r²SCAN gives a Ga atom (with a share of the trapped electrons; neighbours O at 1.91, 1.98 and 1.98 Å; nearest metal Ga at 2.54 Å; 1.79 Å from the defect) at an O vacancy holding one H (charge -1; as H on metal; the missing O was bonded to 1 In and 2 Ga; nearest metals Ga at 1.7 Å, Ga at 1.8 Å, In at 2.4 Å, Zn at 2.8 Å and Zn at 3.2 Å) in InGaZnO₄ in the amorphous state (remark: not checked against measurements; a learned potential made the glass; metals trap two of the electrons, and in HSE06 such forms are almost never as stable as charge +1; without the cell's charged background, about 0.2 eV higher per unit of positive charge; with the core hole its sign may differ) an initial-state ΔBE(Ga 1s) vs. the Ga mean in the defect-free film of 0.08 eV and an initial-state chemical shift of the Ga 1s XPS binding energy from the same atom's defect-free value of -0.14 eV.

HISS predicts that a Ga dangling-bond centre with two As and one O neighbours near the interface of Al₂O₃ and cation-terminated In₀.₅Ga₀.₅As(001) (0.5 Å into the In0.5Ga0.5As from interface 1, the upper cation-terminated (001) face of In0.5Ga0.5As against Al2O3, total charge 0, reaction: among the atoms of Ga-H + HCl, a step that breaks Cl-H and forms In-Cl, Al-O and H-H) (remark: one path at one site in one model; a more direct path may be much lower; the H2 is bound to the site; an end point may not be fully relaxed; not checked against measurements) has a forward reaction barrier of 0.13 eV.

DD-r2SCAN gives aluminum incorporated on the silicon sublattice paired with hydrogen at an interstitial site (Al_Si–Hᵢ) in zircon-type HfSiO₄ (lowest-energy structure taken separately for each charge) (remark: the pair may not be bound; not checked against measurements) a relaxation volume of the defect with charge -2, electron chemical potential at the VBM of 8.7 Å³, a relaxation volume for q = -2, E_F at the CBM of 1.0 Å³, a ∂E^f/∂ε_biax, (001) plane, tensile ε > 0, q = -2, E_F = VBM of -33 meV/%, a strain derivative of the defect formation energy for uniaxial stress along [100] (tensile strain positive), charge state -2, E_F at the VBM, minimum over defect orientations of -29 meV/% and a formation energy change per unit tensile strain under [100] uniaxial stress, highest value over orientations, q = -2, E_F at the valence band maximum of -3 meV/%.

HSE06 on r2SCAN geometries predicts that an In atom (with a share of the trapped electrons; neighbours O at 2.15, 2.23, 2.23 and 2.33 Å; nearest metal Zn at 2.97 Å; 1.74 Å from the defect) at an O vacancy (charge 0; the missing O was bonded to 1 In, 1 Ga and 2 Zn; nearest metals In at 1.7 Å, Zn at 1.9 Å, Zn at 2.2 Å, Ga at 2.6 Å and In at 3.6 Å) in amorphous 3:2:1 indium-gallium-zinc oxide (remark: such values missed their lab check, which had only other elements; a learned potential made the glass; includes a lasting rearrangement of the glass) has an indium-115 quadrupolar coupling C_Q of -202 MHz and a quadrupolar asymmetry parameter η_Q of 0.19.

r2SCAN+rVV10 predicts that the Pt(001)/P4mm-BaTiO₃(001)/Pt(001) junction in short circuit (17 cation planes thick, ending in BaO, fcc Pt strained to fit the film, abrupt single-domain model, with Pb in place of all the outermost cations at its top interface, polarized toward the top interface, at the interface that the polarization points toward) (remark: not checked against measurements) has a vertical distance between the outermost film cations and the electrode's surface plane of 2.58 Å, a buckling of the first electrode layer of 0.18 Å, an areal Bader charge density of the nearer half of the electrode of -0.93 e/nm², an average net charge on the film's outermost oxygen atoms from Bader analysis of -1.14 e and a maximum O–cation rumpling at the film's termination (positive for O outward) of 0.04 Å.

HSE06 on r2SCAN geometries predicts that an O atom (bonded to 4 In; 3.78 Å from the defect) at interstitial H (charge -1; as a hydroxyl; nearest metals In at 2.5 Å, Ga at 2.7 Å, In at 2.8 Å, In at 2.8 Å and Ga at 2.9 Å) in amorphous In-Ga oxide (In:Ga = 2:1) (remark: such values missed their lab check; a learned potential made the glass; it may ionize in a larger cell; metals trap two of the electrons, and in HSE06 such forms are almost never as stable as charge +1; includes a lasting rearrangement of the glass) has a ¹⁷O NMR quadrupolar coupling parameter C_Q of -2.48 MHz.

r2SCAN+rVV10 gives a shorted capacitor of wurtzite Al0.67Sc0.33N (0001) between W(110) electrodes (8 cation planes thick, ordered alloy with zigzag chains of the rarer cation, bcc W strained to fit the film, abrupt single-domain model, with 1/3 N removed for each outermost cation at its top interface, polarized toward the top interface, at the interface that the polarization points away from) (remark: not checked against measurements) an area-normalised count of contacts from film nitrogen to electrode tungsten of 18.1 per nm², a minimum N(film)–W(electrode) interatomic distance d_min of 2.05 Å, an avg. contact length, film N to electrode W of 2.32 Å, an area-normalised count of contacts from film aluminum to electrode tungsten of 18.1 per nm², a minimum Al(film)–W(electrode) interatomic distance d_min of 2.68 Å and an avg. contact length, film Al to electrode W of 3.05 Å.

rev-vdW-DF2 predicts that the (110) facet of CoSi₂, Co/Si-terminated, with adsorbed CH₃O (1.21 nm² surface supercell) (remark: not checked against measurements; the surface itself rearranges) has a mean formation energy per adsorbate at 10.7 per nm², referenced to CH₄(g), H₂O(g) and H₂(g) of 0.67 eV.

LAK on r2SCAN geometries gives an O atom (bonded to 4 Zn; 2.97 Å from the defect) (the lower in coupling of 2 such) at an O vacancy with one H 2.3 Å away (charge -1; as H on metal; the missing O was bonded to 1 Ga and 3 Zn; the metals nearest to the vacant site are Zn at 1.3 Å, Ga at 1.5 Å, Zn at 2.0 Å, Zn at 2.4 Å and Zn at 3.5 Å) in amorphous Ga-Zn-O with Ga:Zn = 1:5 (remark: such values missed their lab check; a learned potential made the glass; metals trap two of the electrons, and in HSE06 such forms are almost never as stable as charge +1) a ¹⁷O NMR quadrupolar coupling parameter C_Q of -1.12 MHz.

DD-r2SCAN gives nitrogen incorporated on the oxygen sublattice paired with a missing oxygen atom (N_O–v_O) in monoclinic HfO₂ (O sites with 4 Hf ligands, mean bond length 2.20 Å, and 4 Hf ligands, mean bond length 2.20 Å, net spin moment 0 μB when the charge is -1 and 1 μB when it is -2, metastable geometry at charge -2) (remark: the pair isn't bound at some charges; from an extrapolated curve; such barriers missed their lab check, and real ones can be far lower) a classical barrier for electron capture at charge state -1 (configuration-coordinate diagram) of 0.03 eV and a non-radiative electron-capture barrier by Marcus theory, starting from charge state -1 of 0.04 eV.

HSE06 on r2SCAN geometries predicts that an O atom (bonded to 4 Zn; 3.00 Å from the defect) at an O vacancy holding one H (charge -1; as H on metal; the missing O was bonded to 1 Ga and 2 Zn; nearest metals Ga at 1.6 Å, Zn at 1.7 Å, Zn at 2.3 Å, Zn at 3.1 Å and Zn at 3.2 Å) in amorphous 1:1:4 indium-gallium-zinc oxide (remark: such values missed their lab check; a learned potential made the glass; metals trap two of the electrons, and in HSE06 such forms are almost never as stable as charge +1) has a ¹⁷O NMR quadrupolar coupling parameter C_Q of -2.19 MHz.

ωB97X-D3(BJ) gives the product complex of the gas-phase protolysis Co(Me-amd)2 + HCl → Co(Me-amd)Cl + HMe-amd (quartet; HMe-amd: N,N'-dimethylacetamidine, Me-amd: N,N'-dimethylacetamidinate) a d(Co–N) for the bond broken by the reaction of 2.04 Å, a Co-N Mayer bond order (bond broken by the reaction) of 0.49, a d(H–Cl) for the bond broken by the reaction of 2.16 Å, a H-Cl Mayer bond order (bond broken by the reaction) of 0.18, a d(Co–Cl) for the bond formed by the reaction of 2.25 Å and a Mayer bond order of the Co–Cl bond formed in the reaction of 0.73.

optB88-vdW//rev-vdW-DF2 predicts that HCO coadsorbed with acac on Rh(111) (acac preadsorbed at 1.9 nm⁻²) (1.57 nm² cell, acac: acetylacetonate) (remark: the same calculation in rev-vdW-DF2 missed its lab check on clean surfaces) has a formation energy relative to CH₄(g), H₂O(g) and H₂(g) of 1.18 eV.

ωB97X-D3(BJ) gives the product complex of the gas-phase abstraction Pt(CH3)2(cod) + O → Pt(CH2)(CH3)(cod) + OH (triplet; cod: 1,5-cyclooctadiene) a d(C–H) for the bond broken by the reaction of 2.77 Å, a C-H Mayer bond order (bond broken by the reaction) of 0.00, a d(O–H) for the bond formed by the reaction of 0.97 Å and a Mayer bond order of the O–H bond formed in the reaction of 0.96.

HSE06 ΔSCF gives an O atom (bonded to 1 Si at 1.66 Å, 1 Ga at 1.89 Å and 1 Zn at 1.99 Å; bonded to the added Si; 4.6 Å into the amorphous InGaZnO4 from the interface) at Si on Ga's site with added H (charge +2; 2.6 Å into the amorphous InGaZnO4 from the interface) in a stack of a-HfO₂ on a-InGaZnO₄ (remark: atoms' shifts narrowly missed their lab check; one small model of the interface; includes a wider rearrangement of the stack) a core-level shift (CLS) of O 1s from its mean binding energy inside the pristine (defect-free) amorphous InGaZnO₄ of 1.71 eV.

r2SCAN+rVV10 gives polar o-Hf₀.₅Zr₀.₅O₂ co-doped on the cation sublattice with Mg (3.12%) and Ta (6.25%) (stress-free, Zr₁₅Hf₁₄Ta₂MgO₆₄ SQS supercell, one configuration) an effective number of nearest neighbors of Ta of 6.6, an average first-shell bond length of Ta of 2.045 Å, an effective number of nearest neighbors of Hf of 6.8, an average first-shell bond length of Hf of 2.130 Å, an effective number of nearest neighbors of Zr of 6.7 and an average first-shell bond length of Zr of 2.142 Å.